DFT results

Task: estimate the transition-state theory on optB88-vdW//r²SCAN+rVV10 result for the reaction [C2H3O2]* + HfCp(OMe)3 → OMe* + [C2H3O2]Hf(C5H5)(OMe)2* (HfCp(OMe)3 = (cyclopentadienyl)trimethoxohafnium) at a full inhibitor layer of acetic acid (bound by AcOH + OH* → C2H3O2* + H2O; 6.7 per nm²), less one molecule per cell, on amorphous HfO2 with 6.7 OH per nm² (1.19 nm² cell, gas at 10 Pa) (remark: not checked against measurements; a higher saddle may lie on the way; an unconfirmed saddle; one patch of a glass that a learned potential made; with estimated vibrations).
Answer: log10 of the net rate per site in s⁻¹, ignoring competing reactions (150 °C) -10.5, log10 of the net rate per site in s⁻¹, ignoring competing reactions (250 °C) -9.9 and log10 of the net rate per site in s⁻¹, ignoring competing reactions (350 °C) -9.6